## BaCaO2 (R-3m, #166)
PBE+D3(BJ) results
volume: 25.6 Å³ per atom

## HgSeTeZn (R3m, #160), uniaxially strained by -1% along [0001]
DFT-PBE results
volume: 29.9 Å³ per atom